According to the study of adsorption in HSE06+D4 (starting from r2SCAN's structures), a (101) slab of HfNi4Sb4Zr2 [I-42m, #121] (slab: large) has a carbon adsorption energy E_ads at the HSE06-D4 level of 2.24 eV.
According to the study of adsorption in HSE06+D4 (starting from r2SCAN+rVV10's structures), a (110) slab of chalcopyrite silver gallium diselenide has a carbon adsorption energy E_ads at the HSE06-D4 level of 5.29 eV.
According to the study of adsorption in HSE06+D4 (starting from r2SCAN's structures), a (130) slab of AgPdY [Cmcm, #63] has a carbon adsorption energy E_ads at the HSE06-D4 level of 3.21 eV, a ΔE_ads(CH3) at the HSE06-D4 level of 0.39 eV and a ΔΔE_ads(C − CH3) with the D4-corrected HSE06 hybrid functional of 2.82 eV.
According to the study of adsorption in HSE06+D4 (starting from r2SCAN's structures), the (100) surface of RhAs3 [Im-3] (slab: large) has a carbon adsorption energy E_ads at the HSE06-D4 level of 3.34 eV.
According to the study of adsorption in HSE06+D4 (starting from r2SCAN's structures), a (010) slab of AuPbPd [Cmcm, #63] has a carbon adsorption energy E_ads at the HSE06-D4 level of 4.68 eV, a ΔE_ads(CH3) at the HSE06-D4 level of 1.32 eV and a ΔΔE_ads(C − CH3) with the D4-corrected HSE06 hybrid functional of 3.36 eV.
At the the study of adsorption in HSE06+D4 (starting from r2SCAN's structures) level, a (102) slab of cuprous sulfide (Cu2S) [P43212, #96] shows a carbon adsorption energy E_ads at the HSE06-D4 level of 4.72 eV.